First-principles data

rev-vdW-DF2 gives silicon ingress at the (111) face of iridium (1.7 Si atoms/nm², from its most stable site on the surface to that 2.15 to 4.3 Å deep) (remark: not checked against measurements; the saddle leads to a state with a displaced host atom) a rate prefactor (300 °C) of 2.2e+12 s⁻¹. rev-vdW-DF2 gives inward diffusion of N at the Al-terminated γ-TiAl(110) surface (indices of the four-atom cell, 1.5 N atoms/nm², from its most stable site up to 2.15 Å deep to that 2.15 to 4.3 Å deep) (remark: not checked against measurements; a whole plane shifted sideways, so it may depend on the slab's size) a rate prefactor (300 °C) of 1.1e+13 s⁻¹.